DFT results

Ni3 Pd1 Pt4 Sn4 [Cm] by r²SCAN (remark: doubtful: a label or description may not fit the structure that was computed) → mixing enthalpy with respect to P21/m PdPtSn and P21/m NiPtSn 33.40 meV per atom